DFT results

Within PBE, the (001) surface of Mg3Ru2 (P4132) (5.2 Å film) is found to have an electronic DOS in a window of about ±0.2 eV centered on the Fermi energy of 0.553 states/eV per atom.
A sheet of Ga3P3H2 (R3m, rhombohedral) (2 layers) was studied in HSE06, where its theoretical VBM–CBM gap equals 1.35 eV.
Sc3InN4 (Pmmm) was studied in MS2, where its theoretical widest gap in the density of states around E_F equals 0.986 eV and its theoretical electronic gap between occupied and empty levels equals 0.986 eV.
Within r²SCAN, I substituting for Te (site 2 of 3) in W4Se5Te3 (P3m1) (16.7% I) is found to have a theoretical electronic gap between occupied and empty levels of 0.000 eV.
Within PBE+D3(BJ), AlGaMgS4 (R3m, rhombohedral) is found to have a volume of 19.9 Å³/atom.
The (11-20) face of AuAg3 (R-3m, rhombohedral) (7.2 Å film) was studied in BLYP (remark: doubtful), where its electronic DOS in a window of about ±0.2 eV centered on the Fermi energy equals 0.280 states/eV per atom.
Within PBE+D3(BJ), a neutral Te vacancy in MoReS3Te (P3m1) (24-atom cell) is found to have a mean outward relaxation of the nearest neighbours around the defect of -0.078 Å and a largest displacement magnitude among host-lattice atoms of 0.078 Å.
Within r²SCAN, Ru_Al (site 5 of 6) in Al6P2AsSb3 (Pmm2, orthorhombic) (1 in 24) is found to have a theoretical electronic gap between occupied and empty levels of 0.353 eV.
A sheet of YI was studied in r²SCAN, where its theoretical VBM–CBM gap equals 0.00 eV.
The (110) surface of AlN (F-43m) (9.3 Å film) was studied in PBE, where its E_surf equals 2.22 J/m2.
Within PBE, W_Mo in a sheet of MoS2 (1 in 12) is found to have an E_vac − E_CBM of 4.27 eV.
Within MACE-MPA-0 (machine-learned potential), neutral v_O (site 2 of 5) in ordered Mg0.2Zn0.8O (R3m, rhombohedral) (30-atom cell, from the pure elements) is found to have an E_form of 5.85 eV.
The (0001) face of omega-phase Hf (13.1 Å film) was studied in PBE (remark: doubtful: it includes the strain energy of another functional's geometry), where its E_surf equals 1.65 J/m2.
The (100) surface of InGaSb2 (Pmn21) (8.8 Å film) was studied in MACE-MPA-0+D3(BJ) (machine-learned potential), where its E_surf equals 0.55 J/m2.
Within LDA, MgV2O6 (C2/m, monoclinic) is found to have a smallest interatomic separation of 1.664 Å.
Within PBE, the (110) face of AgCuZn2 (P4/mmm, tetragonal) (8.5 Å film) is found to have a mean nearest-neighbor separation of 2.591 Å, a z_max − z_min of the slab's atomic positions of 6.452 Å and a smallest interatomic separation of 2.511 Å.
Within PBE, ordered W0.5Mo0.5N (P3m1, trigonal) is found to have a cell length a of 5.744 Å and a c of 5.721 Å.
Within mBJ, YScTa2O8 (P2, monoclinic) is found to have a theoretical VBM–CBM gap of 5.33 eV.
Within PBE, a (001) film of AuSn4 (about 10 Å thick) is found to have a vacuum work function of 4.29 eV.
ordered GeTe0.5S0.5 (P4/mmm, tetragonal) was studied in PET-MAD-S 1.6 (machine-learned potential), where its mixing enthalpy with respect to Fm-3m GeS and Fm-3m GeTe equals 91.66 meV atom⁻¹.
A neutral Mo vacancy (next to 6 Se) in MoSeS (P-3m1) (36-atom cell, from the pure elements) was studied in r2SCAN+D3(BJ), where its E_form equals 5.73 eV.
Neutral v_Si (site 5 of 8) in ordered Ge0.2Si0.8 (R3m, rhombohedral) (30-atom cell) was studied in LDA, where its theoretical electronic gap between occupied and empty levels equals 0.000 eV.
Within PBEsol, the (010) face of ordered Sn0.5Si0.5O2 (P21/c, monoclinic) (9.1 Å film) is found to have an E_vac − E_CBM of 5.88 eV.
A neutral As-on-In antisite in CuPt-ordered InGaAs2 (R3m) (28-atom cell, from the pure elements) was studied in PBE+D3(BJ) (remark: doubtful: it includes the strain energy of another functional's geometry), where its E_form equals 1.58 eV.